DFT results

Calculations on the yttrium bismuth magnesium oxide YBiMg2O6 [R3, No. 146] with r2SCAN meta-GGA yield a distance to the next valence band of 0.01 eV.
With r²SCAN+rVV10, we obtain for the sodium mercury bromide NaHgBr3 [P-1, No. 2] a distance to the next valence band of 0.08 eV.